RaMg2S3 [Immm], (010) surface, 5.2 Å film by HSE06 → average nearest-neighbour interatomic distance 2.576 Å, slab thickness between the outermost nuclei 2.957 Å, shortest interatomic contact 2.433 Å
monoclinic Mn2Fe [C2/m], (100) surface plane, film thickness 13.0 Å by PBEsol (remark: doubtful) → average nearest-neighbour interatomic distance 2.375 Å, slab thickness between the outermost nuclei 11.86 Å, shortest interatomic contact 2.355 Å
cubic MnRuNiGa [F-43m], (110) surface plane, film thickness 6.2 Å by r2SCAN → average nearest-neighbour interatomic distance 2.483 Å, slab thickness between the outermost nuclei 4.333 Å, shortest interatomic contact 2.407 Å
trigonal Ni2AgCuIn2 [P3m1], (11-20) surface plane, film thickness 8.7 Å by r2SCAN → average nearest-neighbour interatomic distance 2.557 Å, slab thickness between the outermost nuclei 8.318 Å, shortest interatomic contact 2.442 Å
orthorhombic Pt6Cu5Al [Cmmm], (010) surface plane, film thickness 17.6 Å by r2SCAN → average nearest-neighbour interatomic distance 2.588 Å, slab thickness between the outermost nuclei 15.95 Å, shortest interatomic contact 2.543 Å
monoclinic La2Rh2Zn [C2/c], (001) surface plane, film thickness 7.7 Å by r2SCAN → average nearest-neighbour interatomic distance 2.518 Å, slab thickness between the outermost nuclei 6.652 Å, shortest interatomic contact 2.435 Å
tetragonal Cd3Hg2S4Se [I-4m2], (100) surface plane, film thickness 8.3 Å by HSE06 → average nearest-neighbour interatomic distance 2.499 Å, slab thickness between the outermost nuclei 6.790 Å, shortest interatomic contact 2.458 Å
trigonal CsPbBiCl6 [P312], (11-20) surface plane, film thickness 7.3 Å by HSE06 → average nearest-neighbour interatomic distance 2.719 Å, slab thickness between the outermost nuclei 6.248 Å, shortest interatomic contact 2.504 Å
MgHf2Ni2, (100)-oriented film, approximately 7 Å thick, indexed in the ordered unit cell, with Zr on the outermost Hf sites by PBEsol → average nearest-neighbour interatomic distance 2.551 Å, out-of-plane distance between the outermost atoms 5.742 Å, minimum distance d_min from a substitution site to any atom in the rest of the slab 2.521 Å
rhombohedral Fe3Ir [R-3m], (0001) surface plane, film thickness 4.3 Å by PBEsol → average nearest-neighbour interatomic distance 2.353 Å, slab thickness between the outermost nuclei 3.356 Å, shortest interatomic contact 2.274 Å
PrAuAl [Pnma], (010) surface, 4.5 Å film by PBEsol → average nearest-neighbour interatomic distance 2.729 Å, slab thickness between the outermost nuclei 2.521 Å, shortest interatomic contact 2.597 Å
trigonal AgAuCuSn [P3m1], (11-20) surface plane, film thickness 4.2 Å by PBEsol → average nearest-neighbour interatomic distance 2.565 Å, slab thickness between the outermost nuclei 2.410 Å, shortest interatomic contact 2.542 Å
Hf2Ti2Se5Te3 [Pm], sheet, 3 layers by r²SCAN+D3(BJ) → average nearest-neighbour interatomic distance 2.633 Å, out-of-plane distance between the outermost atoms 16.57 Å, mean interlayer d-spacing 6.471 Å
hafnium monosilicide, (001)-oriented film, ≈8 Å thick, Hf → Zr substitution at the outermost Hf sites by PBEsol → average nearest-neighbour interatomic distance 2.539 Å, out-of-plane distance between the outermost atoms 6.745 Å, minimum distance d_min from a substitution site to any atom in the rest of the slab 2.617 Å
trigonal Pt2AgTe3 [P-3m1], (0001) surface plane, film thickness 5.2 Å by r2SCAN → average nearest-neighbour interatomic distance 2.661 Å, slab thickness between the outermost nuclei 2.880 Å, shortest interatomic contact 2.647 Å
orthorhombic YPd2Si [Pnma], (100) surface plane, film thickness 3.6 Å by r2SCAN → average nearest-neighbour interatomic distance 2.492 Å, slab thickness between the outermost nuclei 2.100 Å, shortest interatomic contact 2.369 Å